First-principles data

## HfNi4Ga3 (space group P4/mmm)
PBEsol+DMFT results
theoretical energy gap: 0.00 eV

## LaZr7Si4 (space group C2), middle pair
rev-vdW-DF2 results
density of states within about 0.4 eV of the Fermi energy: 0.701 states/eV per atom

## Cs4Cu2SbBi (space group Amm2), substitutional zinc impurity at the copper site, 1 of 8 replaced
PET-OMat-S (machine-learned potential) results
energy of substitution: -0.04 eV

## ordered Sn0.5Si2.5Ge2C (space group P3m1)
HSE06 hybrid DFT results
density of states within about 0.4 eV of the Fermi energy: 0.040 states/eV per atom